| Crystal | System | Functional | Remark | Result |
|---|---|---|---|---|
| chlorine impurity at the CSL Σ7 (21-30)[0001] symmetric tilt boundary in close-packed hexagonal ruthenium | solute concentration at the boundary of 1 atom/0.61 nm² | PBEsol | only its sign in r2SCAN was checked against measurements; the host has moments that may be an artifact | Rice-Wang change in work of separation per solute atom, solute at its most stable site on either fracture surface (negative if embrittling) -4.29 eV |
| bcc Mo Σ3 (111)[1-10] symmetric tilt grain boundary containing Mn solute | solute concentration at the boundary of 1 atom/0.69 nm² | RPBE | only its sign in r2SCAN was checked against measurements | Rice-Wang change in work of separation per solute atom, solute at its most stable site on either fracture surface (negative if embrittling) 0.23 eV |
| P substituting for Si at the coincidence interface of tetragonal WSi2(110) with Ti-terminated TiN(111) | one solute atom per 0.71 nm², matched at 4:9 surface cells, rotated by 0.2°, TiN strained by 1.2% and 0.4% | RPBE | the same calculation in r2SCAN missed its lab check; an idealized interface, with no sites tried inside the TiN; the conductor would break within itself first | ΔW_sep per solute atom (Rice-Wang), solute on the WSi₂ fracture surface, negative for embrittlement 0.03 eV |
| Al substituting for Co at the Σ9 (221)[1-10] symmetric tilt grain boundary in fluorite CoSi2 | solute concentration at the boundary of 1 atom/1.27 nm² | r2SCAN | not checked against measurements; the fracture surfaces are metastable | Rice-Wang change in work of separation per solute atom, solute at its most stable site on either fracture surface (negative if embrittling) -1.06 eV; Δ(2γ_int), solute at its most stable site on either fracture surface -0.13 J m-2; free-surface segregation energy ΔE_seg^FS in CoSi₂, relative to the solute on a substitutional bulk site, for the most stable site on either fracture surface (negative = segregation favored) -1.88 eV |
| Sn at the Mo(110)/β-Si₃N₄(0001) coincidence interface | 1 solute per 1.05 nm², 15:2 surface unit cell match, twist angle 19.5°, Si₃N₄ strain 3.6% and 1.5% | RPBE | the same calculation in r2SCAN missed its lab check; an idealized interface, with no sites tried inside the Si3N4; the fracture surfaces are metastable; includes a transfer of charge that parted faces wouldn't have | ΔW_sep per solute atom (Rice-Wang), solute on the Si₃N₄ fracture surface, negative for embrittlement -0.42 eV |
| Al substituting for Co at the coincidence interface of Si-terminated CoSi2(111) with β-Si3N4(0001) | 1 solute per 0.49 nm², 4:1 surface unit cell match, twist angle 0°, Si₃N₄ strain -1.2% and -1.2% | r2SCAN | this method missed its lab check; an idealized interface, with no sites tried inside the Si3N4; the fracture surfaces are metastable | ΔW_sep per solute atom (Rice-Wang), solute on the CoSi₂ fracture surface, negative for embrittlement -0.43 eV; W_sep(segregated) − W_sep(clean) per unit area, solute on the CoSi₂ fracture surface -0.14 J m-2 |
| substitutional Si on the Sc sublattice at the L12 Al₃Sc Σ11[1-10](113) STGB | solute concentration at the boundary of 1 atom/1.11 nm² | RPBE | not checked against measurements | Rice-Wang change in work of separation per solute atom, solute at its most stable site on either fracture surface (negative if embrittling) -0.11 eV |
| tungsten atom replacing aluminum at the Σ3 [1-10](111) symmetric tilt grain boundary in RuAl of CsCl type | solute concentration at the boundary of 1 atom/0.62 nm² | RPBE | not checked against measurements; the fracture surfaces are metastable | Rice-Wang change in work of separation per solute atom, solute at its most stable site on either fracture surface (negative if embrittling) -0.74 eV |
| Cl at a Ni site of the [001] Σ5 (310) symmetric tilt grain boundary in C1 (CaF2-type) NiSi₂ | solute concentration at the boundary of 1 atom/0.92 nm² | r2SCAN | not checked against measurements; a lower, rearranged form isn't counted; the fracture surfaces are metastable; the cut leaves faces that lie above the crystal's plain ones | Rice-Wang change in work of separation per solute atom, solute at its most stable site on either fracture surface (negative if embrittling) -3.82 eV; Δ(2γ_int), solute at its most stable site on either fracture surface -0.67 J m-2; free-surface segregation energy ΔE_seg^FS in NiSi₂, relative to the solute on a substitutional bulk site, for the most stable site on either fracture surface (negative = segregation favored) -7.03 eV |
| C at the Σ9 (114)[1-10] symmetric tilt grain boundary in fcc Rh | one solute atom per 1.23 nm² | r2SCAN | only its sign was checked against measurements; the host has moments that may be an artifact; the fracture surfaces are metastable | Rice-Wang change in work of separation per solute atom, solute at its most stable site on either fracture surface (negative if embrittling) -0.83 eV; Δ(2γ_int), solute at its most stable site on either fracture surface -0.11 J m-2 |
| interstitial N at the metastable form of the coincidence interface of C54 TiSi2(001) with N-terminated TiN(111) | a single solute atom per 1.38 nm², 7:19 in-plane cell ratio, misoriented by 4.2°, TiN strained -3.1%/-3.6%, shortest axis taken as a and longest as c | RPBE | the same calculation in r2SCAN missed its lab check; an idealized interface, with no sites tried inside the TiN; the clean interface may be only metastable; the fracture surfaces are metastable; the host has moments that may be an artifact; the conductor would break within itself first | ΔW_sep per solute atom (Rice-Wang), solute on the TiN fracture surface, negative for embrittlement 0.47 eV |
| Co-segregated Cu(001)/TiN(001) coincidence interface | 1 solute per 0.83 nm², 13:9 surface unit cell match, twist angle 33.7°, TiN strain 1.5% and 1.5% | PBEsol | the same calculation in r2SCAN missed its lab check; an idealized interface, with no sites tried inside the TiN | ΔW_sep per solute atom (Rice-Wang), solute on the TiN fracture surface, negative for embrittlement 2.83 eV |
| P substituting for Rh at the Σ5 (310)[001] symmetric tilt grain boundary in RhAl with the CsCl structure | solute concentration at the boundary of 1 atom/0.84 nm² | RPBE | not checked against measurements | Rice-Wang change in work of separation per solute atom, solute at its most stable site on either fracture surface (negative if embrittling) -1.38 eV |
| Ag at the coincidence-site interface formed by joining Cu(111) to Ti(0001) | 1 solute per 0.66 nm², 4:3 surface unit cell match, twist angle 30°, Ti strain -0.6% and -0.6% | PBEsol | the same calculation in r2SCAN missed its lab check; an idealized interface, with no sites tried inside the Ti; the conductor would break within itself first | effect of solute on work of separation, per solute atom, Rice-Wang (positive = cohesion-enhancing, negative = embrittling), Cu-side fracture surface carrying the solute -0.43 eV |
| interfacial H in the Cu(111)/Ta-TaN(0001) coincidence interface (Ta-terminated TaN, WC structure type) | 1 solute per 0.66 nm², 4:3 surface unit cell match, twist angle 30°, TaN strain -0.6% and -0.6% | r2SCAN | this method missed its lab check; an idealized interface, with no sites tried inside the TaN; the host has moments that may be an artifact; the conductor would break within itself first | effect of solute on work of separation, per solute atom, Rice-Wang (positive = cohesion-enhancing, negative = embrittling), Cu-side fracture surface carrying the solute -0.15 eV; change in ideal work of separation per area, solute remaining on the Cu surface -0.04 J m-2 |
| silicon at the Σ9 (114)[1-10] symmetric tilt grain boundary in bcc tungsten | solute concentration at the boundary of 1 atom/0.85 nm² | PBEsol | only its sign in r2SCAN was checked against measurements | Rice-Wang change in work of separation per solute atom, solute left in its as-cleaved position (negative if embrittling) -0.98 eV |